DFT results

## W on Ga's site with added H near the interface of amorphous Al2O3 on β-Ga2O3(-201), at a depth of 7.0 Å inside the β-Ga2O3, measured from interface 1
DFT-r2SCAN results
remark: one site in one model; the passivant doesn't stay bonded at the defect; not checked against measurements
binding energy (positive if bound) relative to interstitial H 4.3 Å into the β-Ga2O3 (Fermi level at mid-gap of β-Ga2O3): -0.78 eV